Calculated properties

We ran HSE06 on ScSi2 [Cmcm] and found that its electronic DOS in a window of about ±0.2 eV centered on the Fermi energy is 0.301 states/eV per atom. Experimentally, MnAlGe (Cu2Sb type, P4/nmm) at ambient pressure has an ordered moment of 1.7 μB (for Mn, M(I) site). We ran LDA on Cu2Sb-type MnAlGe [P4/nmm] (at 5 GPa) and found that its electronic DOS in a window of about ±0.2 eV centered on the Fermi energy is 0.577 states/eV per atom, its spin polarization near EF is -26.72 % and its maximum site-projected spin moment is 1.933 μ_B. When RuPt5 [C2/m] is calculated with LDA, the electronic DOS in a window of about ±0.2 eV centered on the Fermi energy is 1.389 states/eV per atom. We ran HSE06 on Ag2IrCuAl2 [F222] (on the lattice of Ru2IrCuAl2) and found that its electronic DOS in a window of about ±0.2 eV centered on the Fermi energy is 0.280 states/eV per atom. When Bi2AsN [P4/mmm] is calculated with PBEsol, the electronic DOS in a window of about ±0.2 eV centered on the Fermi energy is 0.229 states/eV per atom, the VRH shear modulus G is 45.74 GPa, the Hill-averaged Young's modulus is 117.0 GPa, the c11 is 147.5 GPa, the c12 is 83.90 GPa and the c13 is 31.95 GPa. We ran LDA on PtRh3 [Pm-3m] and found that its electronic DOS in a window of about ±0.2 eV centered on the Fermi energy is 1.576 states/eV per atom and its ⟨vF⟩ is 4.108 10⁵ m/s. When MoAlSi [P3212] is calculated with PBEsol, the electronic DOS in a window of about ±0.2 eV centered on the Fermi energy is 0.534 states/eV per atom. We ran PBEsol on ordered Si1.5Ge0.5C [I-4m2] (+3% biaxial strain in the (100) plane, other dimensions held) and found that its electronic DOS in a window of about ±0.2 eV centered on the Fermi energy is 0.196 states/eV per atom, its orientationally averaged unscreened plasma frequency is 4.531 eV, its (ρλ)_avg over directions is 20.20 10⁻¹⁶ Ω m², its strain energy per atom is 25.94 meV/atom and its mean in-plane normal stress in the tension-positive convention is 9.665 GPa. When LuTiSn [P4/nmm] is calculated with r2SCAN+SOC, the electronic DOS in a window of about ±0.2 eV centered on the Fermi energy is 0.773 states/eV per atom. We ran LDA on 1T-NbSe2 [P-3m1] (+3.6% shear strain between [11-20] and [0001]) and found that its electronic DOS in a window of about ±0.2 eV centered on the Fermi energy is 0.641 states/eV per atom and its ⟨vF⟩ is 4.337 10⁵ m/s. We ran LAK on CaCu4In [F-43m] and found that its electronic DOS in a window of about ±0.2 eV centered on the Fermi energy is 0.445 states/eV per atom. When MoRh2Zn [P4/mmm] is calculated with r2SCAN, the electronic DOS in a window of about ±0.2 eV centered on the Fermi energy is 0.580 states/eV per atom and the ⟨vF⟩ is 5.604 10⁵ m/s.